Compound  Space group  System  Functional  Result
GaPbTe  R-3m  -1.5% equibiaxial strain in (0001)  rev-vdW-DF2  electronic DOS in a window of about ±0.2 eV centered on the Fermi energy 0.546 states/eV per atom; E_strain 2.888 meV atom⁻¹; mean in-plane normal stress in the tension-positive convention -0.779 GPa
Fe2CoPd  P4/mmm  -0.8% uniaxial strain along [100]  RPBE  electronic DOS in a window of about ±0.2 eV centered on the Fermi energy 0.627 states/eV per atom; Fermi-surface average of v_F 3.717 10⁵ m/s; spin polarisation near the Fermi level -56.38 %; max. atomic spin moment m_s 3.001 μ_B; E_strain 0.611 meV atom⁻¹; σ_uniaxial (tensile > 0) -1.346 GPa
Si2CGe  P-4m2  -  PBE  electronic DOS in a window of about ±0.2 eV centered on the Fermi energy 0.078 states/eV per atom
HfW2N3  P-3m1  with the lattice vectors of HfNb2N3  r2SCAN  electronic DOS in a window of about ±0.2 eV centered on the Fermi energy 0.435 states/eV per atom
Pd3Ni3GeSi2  P-6  -  PBEsol  electronic DOS in a window of about ±0.2 eV centered on the Fermi energy 0.246 states/eV per atom
damiaoite (PtIn2)  -  +2% biaxial strain in (001), no Poisson relaxation  r2SCAN  electronic DOS in a window of about ±0.2 eV centered on the Fermi energy 0.381 states/eV per atom; Fermi-surface average of v_F 11.44 10⁵ m/s; E_strain 12.03 meV atom⁻¹; mean in-plane normal stress in the tension-positive convention 4.165 GPa
Zr2NSe  R-3m  -  PW91  electronic DOS in a window of about ±0.2 eV centered on the Fermi energy 0.429 states/eV per atom; Fermi-surface average of v_F 4.834 10⁵ m/s
NbSbBr  P3m1  -1% biaxial strain in the (0001) plane  vdW-DF-cx  electronic DOS in a window of about ±0.2 eV centered on the Fermi energy 0.614 states/eV per atom; Fermi-surface average of v_F 3.829 10⁵ m/s; E_strain 2.204 meV atom⁻¹; mean in-plane normal stress in the tension-positive convention -1.738 GPa
YMnSi  P4/nmm  -  PBEsol  electronic DOS in a window of about ±0.2 eV centered on the Fermi energy 0.797 states/eV per atom; spin polarisation near the Fermi level -38.64 %; max. atomic spin moment m_s 1.878 μ_B
Cd3B2Ge3C2  P-6m2  at p = 6 GPa  PBEsol  electronic DOS in a window of about ±0.2 eV centered on the Fermi energy 0.304 states/eV per atom
AlB2-type YB2  -  -  r2SCAN  electronic DOS in a window of about ±0.2 eV centered on the Fermi energy 0.287 states/eV per atom; Fermi-surface average of v_F 6.444 10⁵ m/s; VRH shear modulus G 157.4 GPa; VRH Young's modulus 359.6 GPa; C11 368.0 GPa; C12 51.91 GPa
SnSSe  -  ultrathin sheet, with the lattice vectors of MoSSe  PBEsol+SOC  electronic DOS in a window of about ±0.2 eV centered on the Fermi energy 0.625 states/eV per atom
TiMoN  I-4m2  +1.6% equibiaxial strain in (001)  LAK  electronic DOS in a window of about ±0.2 eV centered on the Fermi energy 0.500 states/eV per atom
SnNbTe4  P-6m2  at p = 4 GPa  LDA  electronic DOS in a window of about ±0.2 eV centered on the Fermi energy 0.882 states/eV per atom
AuScO2  P4/mmm  -  vdW-DF2  electronic DOS in a window of about ±0.2 eV centered on the Fermi energy 0.566 states/eV per atom; Fermi-surface average of v_F 2.566 10⁵ m/s
HfTi2N3  I4/mmm  +2.25% biaxial strain in the (001) plane, other dimensions held  PBE  electronic DOS in a window of about ±0.2 eV centered on the Fermi energy 0.413 states/eV per atom; E_strain 20.89 meV atom⁻¹; mean in-plane normal stress in the tension-positive convention 13.49 GPa
Ga2NP  P3m1  -4.5% biaxial strain in the (0001) plane, other dimensions held  r2SCAN  electronic DOS in a window of about ±0.2 eV centered on the Fermi energy 0.078 states/eV per atom
SnGe  Imm2  -  r2SCAN+SOC  electronic DOS in a window of about ±0.2 eV centered on the Fermi energy 0.070 states/eV per atom
fcc Ti  -  -  SCAN  electronic DOS in a window of about ±0.2 eV centered on the Fermi energy 1.590 states/eV per atom; Fermi-surface average of v_F 3.463 10⁵ m/s; structural energy difference relative to the P6/mmm form 76.47 meV atom⁻¹
PbCuO2  P4/nmm  +1.6% biaxial strain in (001), no Poisson relaxation  rev-vdW-DF2  electronic DOS in a window of about ±0.2 eV centered on the Fermi energy 0.266 states/eV per atom; E_strain 5.496 meV atom⁻¹; mean in-plane normal stress in the tension-positive convention 3.646 GPa
NbMoN2  P-6m2  under +2.25% shear between [0001] and [1-100]  r2SCAN  electronic DOS in a window of about ±0.2 eV centered on the Fermi energy 0.394 states/eV per atom; E_strain 4.322 meV atom⁻¹; τ 5.934 GPa
AuGaSSe  P-6m2  with the lattice vectors of InGaSSe  PBE+D3  electronic DOS in a window of about ±0.2 eV centered on the Fermi energy 0.363 states/eV per atom
Cd2In  I4/mmm  -  SCAN  electronic DOS in a window of about ±0.2 eV centered on the Fermi energy 0.324 states/eV per atom; Fermi-surface average of v_F 12.49 10⁵ m/s
Al2NiCu  Fm-3m  -  WC  electronic DOS in a window of about ±0.2 eV centered on the Fermi energy 0.234 states/eV per atom; Fermi-surface average of v_F 10.07 10⁵ m/s
TiMoN2  P6_3/mmc  -  LAK  electronic DOS in a window of about ±0.2 eV centered on the Fermi energy 0.599 states/eV per atom
PtCuAl4  Cmmm  at p = 12 GPa  PBE  electronic DOS in a window of about ±0.2 eV centered on the Fermi energy 0.321 states/eV per atom
orthorhombic PtSi  Pnma  +2% uniaxial strain along [010]  WC  electronic DOS in a window of about ±0.2 eV centered on the Fermi energy 0.223 states/eV per atom
h-TiAl2  -  -0.75% equibiaxial strain in (001)  LDA  electronic DOS in a window of about ±0.2 eV centered on the Fermi energy 0.416 states/eV per atom; E_strain 1.430 meV atom⁻¹; mean in-plane normal stress in the tension-positive convention -1.827 GPa
ZrTiNi2Si4  Pm  +4.5% biaxial strain in (010), no Poisson relaxation  rSCAN  electronic DOS in a window of about ±0.2 eV centered on the Fermi energy 0.323 states/eV per atom
WMo  R-3m  -  PBE+rVV10L  electronic DOS in a window of about ±0.2 eV centered on the Fermi energy 0.798 states/eV per atom
TaW2N3  Amm2  -  LAK  electronic DOS in a window of about ±0.2 eV centered on the Fermi energy 0.440 states/eV per atom
NaLiMn2Se4  Pm  -  PBEsol  electronic DOS in a window of about ±0.2 eV centered on the Fermi energy 0.421 states/eV per atom; spin polarisation near the Fermi level 99.66 %; max. atomic spin moment m_s 3.914 μ_B